Simulation summary

Formula & Symmetry & Case & Method & Bulk modulus B [GPa] \\
\hline
NaBeSb & P4/nmm, No. 129 & - & SevenNet-0 (machine-learned potential) & 26 \\
SrAgSn & P-62m, No. 189 & - & PET-MAD-S 1.6 (machine-learned potential) & 43 \\
CsFeF6 & R-3m, No. 166 & - & PBEsol & 15 \\
UCo2Si2 & P4/nmm, No. 129 & - & PET-OMat-S (machine-learned potential) & 169 \\
Co6TiSi4 & P-6m2, No. 187 & - & PET-OMat-S (machine-learned potential) & 205 \\
Ni2Ir4GaAl & P4/mmm, No. 123 & - & MACE-MPA-0 (machine-learned potential) & 261 \\
CaLaAlSn & Amm2, No. 38 & lattice parameters set to CaLaGaSn values & r²SCAN & 55 \\
HfFeSi & P4/nmm, No. 129 & - & MACE-MPA-0 (machine-learned potential) & 151 \\
Hf2TaS5Te & P3m1 & - & rVV10 & 38 \\
Cu7Co & I4/mmm, No. 139 & - & PET-OMat-S (machine-learned potential) & 147 \\
Li7Ag2 & P-31m & - & PBEsol & 26 \\
Ca2MgCo2 & Immm, No. 71 & lattice parameters set to Ca2MgRh2 values & PET-OMat-S (machine-learned potential) & 33 \\
FeAl5 & P-62m & - & SevenNet-0 (machine-learned potential) & 111 \\
MgCdBe2Te4 & P3m1, No. 156 & - & PBEsol & 46 \\
Na5HCl4 & I4/mmm, No. 139 & - & PET-MAD-S 1.6 (machine-learned potential) & 26 \\
Hf2V3Mo2 & R-3m, No. 166 & - & MACE-MPA-0 (machine-learned potential) & 149 \\